First-principles data

- AuBa (space group P63/mmc): HSE06 Debye temperature from elastic wave velocities 97.34 K
- ordered Mg0.75Zn0.25O (space group P3m1): mBEEF average volume per atom 12 A^3/atom
- 1T-TiS2 (space group P-3m1), +1.12% shear strain between [11-20] and [1-100]: HSE06+D3(BJ) theoretical bandgap energy 0.3 eV; vs observed: unstrained TiS2 (P-3m1): band gap 0.2 eV (approximate, degenerate semiconductor)
- CsKLi2Cl4 (space group Cmmm): HSE06 average volume per atom 30 A^3/atom
- Ni2YBaSi2 (space group P4mm): PBEsol formation energy -0.6 eV per atom
- L10 PtCo (space group P4/mmm): PBEsol (remark: without LO-TO splitting) maximum zone-center phonon frequency (no LO-TO splitting) 224 cm-1
- Sn3PbSi (space group R3m), on the lattice of Sn3GeSi: r2SCAN N(E) within ~0.2 eV of EF 0.067 states/eV per atom
- Ni2PdS4 (space group Cmmm): PET-MAD-S 1.6 (machine-learned potential) lowest ω_opt(Γ) (< 0 if imaginary) 92.86 cm-1